Calculated properties

Crystal, Case, Method, Result
vanadium sulfide VS2, "freestanding sheet, two layers, parallel, S over V", LDA, density of states within about 0.2 eV of the Fermi level 0.893 states/eV per atom; largest spin moment on one atom 0.005 μB
indium telluride In2Te3, "freestanding sheet, two layers, parallel, Te over In", PBE+D3(BJ), density of states within about 0.2 eV of the Fermi level 0.523 states/eV per atom; binding energy of the two layers 0.358 J/m²
iridium oxide IrO2, "freestanding sheet, two layers, turned 180°, O over a deeper O", PBEsol, density of states within about 0.2 eV of the Fermi level 0.856 states/eV per atom
HfSTe, "freestanding sheet, two layers, parallel, S over a hollow", PBE+D3(BJ), density of states within about 0.2 eV of the Fermi level 0.325 states/eV per atom; binding energy of the two layers 0.385 J/m²
TaS2, "sheet, two layers, parallel, S over S", LDA, density of states within about 0.2 eV of the Fermi level 0.738 states/eV per atom; binding energy of the two layers 0.122 J/m²